Calculated properties

ωB97M-V/SMD//B3LYP-D4 with no outer waters gives the [Bi(NH<sub>3</sub>)<sub>3</sub>(H<sub>2</sub>O)<sub>3</sub>]3+ cation in aqueous media (roughly octahedral, singlet) a HOMO energy of -11.229 eV, a LUMO energy (may be a diffuse state) of 0.376 eV, a continuum solvation energy of -1853.4 kJ/mol and a dipole moment (about the center of mass) of 8.16 D. ωB97M-V/SMD//B3LYP-D4 with no outer waters gives [Ce(C<sub>2</sub>H<sub>5</sub>O<sub>7</sub>P<sub>2</sub>)(OH)(H<sub>2</sub>O)<sub>5</sub>]⁻(aq) (square antiprismatic, doublet, ligand bound by 2 phosphoryl O, protonated at alcohol O and phosphoryl O; ligand, in any protonation state: 1-hydroxyethane-1,1-diphosphonate) a HOMO energy of -8.291 eV, a LUMO energy (may be a diffuse state) of 0.498 eV, a continuum solvation energy of -469.9 kJ/mol and a dipole moment (about the center of mass) of 20.13 D.